First-principles data

Q: What does AM05 give for Ba4Zn2PNAs2 (Pm) (remark: doubtful: it includes the strain energy of another functional's geometry)?
A: The formation energy referenced to the P21/m phases of Ba2ZnNAs and Ba2ZnPAs is 14.90 meV/atom.

Task: estimate the DFT (PBEsol) result for a (010)-oriented slab of Ta5Ru (t_film ≈ 14 Å, surface ∥ parent {110}_cubic, outermost Ta → Hf).
Answer: calculated band gap 0.00 eV

Task: estimate the GAM result for substitutional rhodium on the niobium site (RhNb) in delta′-niobium mononitride (P63/mmc) (site fraction 1/18).
Answer: average DOS within approximately ±0.4 eV of the Fermi level 0.244 states/eV per atom

Q: What does r2SCAN meta-GGA give for a neutral helium interstitial defect (He_{i}) in Cr3N (P312) (periodic cell with 24 atoms)?
A: The largest atomic shift in the host crystal is 0.294 Å.

Task: estimate the MACE-MPA-0 (machine-learned potential) result for SrCaPtAl(11-20) surface (R3m) (12.9 Å thick film).
Answer: surface energy 0.61 J/m²

Q: What does r2SCAN meta-GGA give for TaW3Co6 (P1)?
A: The mean W–neighbor distance (8 nearest neighbors) is 2.563 Å.

Q: What does DFT (PBEsol) give for a (010)-oriented slab of Pt5In (thickness ≈ 12 Å, Ag substituted for the outermost Pt)?
A: The average DOS within approximately ±0.2 eV of the Fermi level is 0.539 states/eV per atom.

Task: estimate the PBEsol+U+SOC result for AuBe5-type GdCu5.
Answer: average DOS within approximately ±0.4 eV of the Fermi level 0.447 states/eV per atom, largest local spin magnetic moment μ_spin 6.883 μB and max. abs. orbital moment on a single atom 0.003 μB

Q: What does r2SCAN meta-GGA give for Ag5Al3 (R3m)?
A: The a is 2.924 Å and the length of lattice vector c is 54.08 Å.

Task: estimate the HSE12 result for K2Na2SSe (P4mm).
Answer: calculated widest gap in the density of states around EF 3.470 eV and calculated ε(lowest unoccupied) − ε(highest occupied) 3.470 eV

Q: What does HSE06 hybrid DFT give for CrPdAs(001) surface (Pnma) (3.8 Å thick film) (remark: doubtful: it includes the strain energy of another functional's geometry)?
A: The surface energy is 1.11 J/m².

Task: estimate the r2SCAN meta-GGA result for PdAgZn2(110) surface (Fm-3m) (4.3 Å thick film) (remark: doubtful).
Answer: average DOS within approximately ±0.2 eV of the Fermi level 0.287 states/eV per atom